First-principles data

The reaction Si-O + H2O → Si-OH + H-O of one molecule with one Si-O bond in amorphous CaMgSi₂O₆ network (at one typical 1.59 Å bond of the attacked SiO4 unit, leaving O shared by 1 Si and 2 Ca, its other bonds at 129° and 130° to this one) was studied in transition-state theory on r2SCAN+rVV10 (remark: not checked against measurements; a learned potential made the glass; other bonds change too; may be several orders of magnitude too high; the search is unsure in glasses with a metal; the highest of 2 saddles; the attacked bond doesn't fully break; a higher saddle may lie on the way; no tunnelling or back reaction), where its log10 of the number of reactions per bond per second at 25 °C when equilibrated with the gas at 1 bar equals -15.6.
Within transition-state theory on r2SCAN+rVV10, the reaction Si-N + NH3 → Si-NH2 + H-N of one molecule with one Si-N bond in amorphous Si₃N₄ network (a single typical 1.74 Å bond between the attacked Si (bound to 4 N) and the leaving N (bound to 3 Si, angles to the bond 118° and 124°)) (remark: not checked against measurements; a learned potential made the glass; other bonds change too; may be several orders of magnitude too high; the highest of 2 saddles; the attacked bond doesn't fully break; a higher saddle may lie on the way; no tunnelling or back reaction) is found to have a log10 of the number of reactions per bond per second at 25 °C when equilibrated with the gas at 1 bar of -48.3.
The reaction Si-O + NH3 → Si-NH2 + H-O of one molecule with one Si-O bond in amorphous SiO2 of ordinary density, built by bond switching (at one 1.61 Å bond picked as typical, with the attacked Si bonded to 4 O, and the leaving O to 2 Si at an angle of 146° to the bond) was studied in transition-state theory on r2SCAN+rVV10 (remark: not checked against measurements; the glass is a bond-switching model; other bonds change too; may be several orders of magnitude too high; no tunnelling or back reaction), where its log10 of the number of reactions per bond per second at 25 °C when equilibrated with the gas at 1 bar equals -26.0.
Within transition-state theory on r2SCAN+rVV10, the reaction As-As + H2O → As-OH + H-As of one molecule with one As-As bond in amorphous As₂Se₃ network (at one 2.52 Å bond picked for a low transition state, with the attacked As bonded to 2 Se and 1 As, and the leaving As to 2 Se and 1 As at angles of 86° and 96° to the bond) (remark: not checked against measurements; a learned potential made the glass; other bonds change too; may be several orders of magnitude too high; the highest of 2 saddles; includes a lasting rearrangement of the glass; no tunnelling or back reaction) is found to have a log10 of the number of reactions per bond per second at 25 °C when equilibrated with the gas at 1 bar of -13.9.
Within transition-state theory on r2SCAN+rVV10, the reaction Si-O + H2O → Si-OH + H-O of one molecule with one Si-O bond in amorphous Al2SiO5 (at one 1.6 Å bond picked as typical, with the attacked Si bonded to 4 O, and the leaving O to 2 Si at an angle of 137° to the bond) (remark: not checked against measurements; a learned potential made the glass; other bonds change too; the search is unsure in glasses with a metal; rough, as the saddle's unstable mode wasn't resolved; the attacked bond doesn't fully break; a higher saddle may lie on the way; no tunnelling or back reaction) is found to have a log10 of the number of reactions per bond per second at 400 °C when equilibrated with the gas at 1 bar of -8.1 and a log10 of the number of reactions per bond per second at 900 °C when equilibrated with the gas at 1 bar of -2.8.
The reaction B-O + NH3 → B-NH2 + H-O of one molecule with one B-O bond in borosilicate glass (Si₃₀B₈O₇₂ model, Si:B = 15:4) (for one 1.36 Å bond taken as typical, with O (linking 1 B and 1 Si at 145°) displaced from the attacked B (3-fold coordinated by O)) was studied in transition-state theory on r2SCAN+rVV10 (remark: not checked against measurements; the glass is a bond-switching model; other bonds change too; no tunnelling or back reaction), where its log10 of the number of reactions per bond per second at 400 °C when equilibrated with the gas at 1 bar equals -1.2 and its log10 of the number of reactions per bond per second at 900 °C when equilibrated with the gas at 1 bar equals 1.5.
The reaction Si-Si + H2 → Si-H + H-Si of one molecule with one Si-Si bond in hydrogenated amorphous silicon, with 10% H (modelled as H12Si108) (at one 2.44 Å bond picked as typical, with the attacked Si bonded to 4 Si, and the leaving Si to 4 Si at angles of 99°, 107° and 132° to the bond) was studied in transition-state theory on r2SCAN+rVV10 (remark: not checked against measurements; a learned potential made the glass; other bonds change too; some cells of the glass have a lower form; the highest of 4 saddles; rough, as the saddle's unstable mode wasn't resolved; no tunnelling or back reaction), where its log10 of the number of reactions per bond per second at 400 °C when equilibrated with the gas at 1 bar equals -10.6 and its log10 of the number of reactions per bond per second at 900 °C when equilibrated with the gas at 1 bar equals -3.1.
The reaction Si-C + NH3 → Si-NH2 + H-C of one molecule with one Si-C bond in amorphous silicon oxycarbide with 9% C and no H (modelled as Si42C10O64) (at one 1.89 Å bond picked as typical, with the attacked Si bonded to 2 O and 2 C, and the leaving C to 4 Si at angles of 84°, 103° and 112° to the bond) was studied in transition-state theory on r2SCAN+rVV10 (remark: not checked against measurements; the glass is a bond-switching model; other bonds change too; may be several orders of magnitude too high; no tunnelling or back reaction), where its log10 of the number of reactions per bond per second at 25 °C when equilibrated with the gas at 1 bar equals -54.5.
Within transition-state theory on r2SCAN+rVV10, the reaction Hf-O + CH3OH → Hf-OCH3 + H-O of one molecule with one Hf-O bond in amorphous HfO₂ network (a single typical 2.2 Å bond between the attacked Hf (bound to 8 O) and the leaving O (bound to 3 Hf, angles to the bond 103° and 144°)) (remark: not checked against measurements; a learned potential made the glass; other bonds change too; may be several orders of magnitude too high; the search is unsure in glasses with a metal; the attacked bond doesn't fully break; no tunnelling or back reaction) is found to have a log10 of the number of reactions per bond per second at 25 °C when equilibrated with the gas at 1 bar of -70.6.
The reaction P=O + NH3 → P(NH2)-OH of one molecule with one P=O bond in phosphosilicate glass (PSG) with P:Si = 1:8 (Si₃₂P₄O₇₄ model) (at one 1.45 Å bond picked for a low transition state and for a low product, with the attacked P bonded to 4 O, and the double bond's O to 1 P) was studied in transition-state theory on r2SCAN+rVV10 (remark: not checked against measurements; the glass is a bond-switching model; other bonds change too; no tunnelling or back reaction), where its log10 of the number of reactions per bond per second at 400 °C when equilibrated with the gas at 1 bar equals -4.4 and its log10 of the number of reactions per bond per second at 900 °C when equilibrated with the gas at 1 bar equals -0.3.
The reaction Ti-O + H2O → Ti-OH + H-O of one molecule with one Ti-O bond in amorphous SrTiO₃ network (for cleavage of an individual 1.8 Å Ti–O bond chosen for a low-lying transition state, target Ti bearing 5 O, departing O shared by 1 Ti and 3 Sr at 100°, 100° and 106° to that bond) was studied in transition-state theory on r2SCAN+rVV10 (remark: not checked against measurements; a learned potential made the glass; other bonds change too; may be several orders of magnitude too high; the search is unsure in glasses with a metal; rough, as the saddle's unstable mode wasn't resolved; the attacked bond doesn't fully break; a higher saddle may lie on the way; no tunnelling or back reaction), where its log10 of the number of reactions per bond per second at 25 °C when equilibrated with the gas at 1 bar equals 8.0.
Within transition-state theory on r2SCAN+rVV10, the reaction P-O + H2O → P-OH + H-O of one molecule with one P-O bond in borophosphosilicate glass (Si₂₈B₆P₄O₇₅, B:P:Si = 3:2:14) (for one 1.56 Å bond taken as typical, with O (linking 1 P and 1 Si at 151°) displaced from the attacked P (4-fold coordinated by O)) (remark: not checked against measurements; the glass is a bond-switching model; other bonds change too; may be several orders of magnitude too high; the highest of 2 saddles; the H passes by way of another atom; a higher saddle may lie on the way; no tunnelling or back reaction) is found to have a log10 of the number of reactions per bond per second at 25 °C when equilibrated with the gas at 1 bar of -21.6.